DFT results

[transition-state theory on HSE06-D3(BJ)//r2SCAN+rVV10] amorphous SiO₂ surface bearing 4.1 OH groups per nm², MoOCl4 adsorbed on a full inhibitor layer of acetic acid (bound by AcOH + OH* → C2H3O2* + H2O; 3.4 per nm²), less one molecule per cell,, lateral cell area: 1.45 nm² (remark: not checked against measurements; one patch of a glass that a learned potential made; the slab has a lower form; with estimated vibrations): Arrhenius parameter Ea of molecular desorption at 400 °C = 0.97 eV, decadic logarithm of the molecular desorption rate constant in s⁻¹ at 250 °C = 8.1, decadic logarithm of the molecular desorption rate constant in s⁻¹ at 400 °C = 10.2, decadic logarithm of the molecular desorption rate constant in s⁻¹ at 550 °C = 11.5
[B3LYP-D4/C-PCM] the aqueous cleavage of the Si-O bond of SiF-O at a corner of the cage Si4O6, whose other corners bear H (a cluster model of SiO2) by F⁻, 3 further explicit waters, etchant at 1 mol/L, associative path (remark: this method missed its lab check; rough, as its top isn't a saddle): G(top) − G(bottom) at 25 °C for the two points that set the ωB97M-V barrier = 31.8 kJ mol⁻¹
[HSE06 on r2SCAN geometries] InGaZnO₄ in the amorphous state, In atom (bonded to 4 O; to 5 O without the defect; 3.29 Å from the defect) at interstitial H (charge -1; as H on metal; nearest metals Zn at 1.6 Å, Zn at 1.7 Å, In at 3.2 Å, In at 3.2 Å and Ga at 3.3 Å) (remark: such values missed their lab check, which had only other elements; a learned potential made the glass; usually not the lowest form at this charge): quadrupole coupling constant C_Q of ¹¹⁵In = 123 MHz
[rev-vdW-DF2] surface reaction CH₂NH* → CHNH* + H* on the Si-terminated IrSi(011) surface (axes b < a < c): C-H bond length in the transition state (breaking bond) = 1.58 angstrom, ν_imag of the transition state (magnitude, slab frozen) = 611 cm⁻¹, q_ads(TS), net Bader charge = -0.69 e, ZPVE correction to the forward barrier height = -0.16 eV
[LDA on rescaled PBEsol geometries] ruthenium (41̄3̄0) surface (space group No. 194), vicinal surface without reconstruction, (101̄0) terraces ending in two closely spaced planes, edge termination ranked second in stability by PBEsol, whose most undercoordinated atom is 5-coordinate Ru (remark: not checked against measurements): work function = 4.77 eV; vs measured: Ru (hcp, P63/mmc): work function = 4.52 eV (photoelectric)
[scalar-relativistic MP2] an isolated pair of neutral Zn and La atoms, lowest electronic state found, classical scattering by the repulsive part of the potential, by centre-of-mass energy (remark: not checked against measurements; less sure, as one determinant describes the pair poorly): σm at 100 eV = 4.61 Å², σm at 300 eV = 2.88 Å², σm at 1000 eV = 1.63 Å², σm at 3000 eV = 0.864 Å²
[optB88-vdW//r2SCAN+rVV10] amorphous HfO₂ surface bearing 6.7 OH groups per nm², reaction [C2H3O2]* + HfCp2Cl2 → Cl* + [C2H3O2]Hf(C5H5)2Cl* (HfCp2Cl2 = dichlorobis(cyclopentadienyl)hafnium) at a full inhibitor layer of acetic acid (bound by AcOH + OH* → C2H3O2* + H2O; 6.7 per nm²), less one molecule per cell,, lateral cell area: 1.19 nm² (remark: not checked against measurements; an unconfirmed saddle; one patch of a glass that a learned potential made): apparent barrier (transition state vs. separated reactants) = 0.35 eV, activation barrier relative to the adsorbed state = 1.32 eV
[rev-vdW-DF2] Si_Mo defect in a free-standing 2H-MoS₂ monolayer (remark: such values missed their lab check): (-/2-) double acceptor level above the valence band = 1.74 eV, (-/2-) double acceptor level below the conduction band = -0.01 eV, vacuum-referenced (-1/-2) charge transition level = -4.42 eV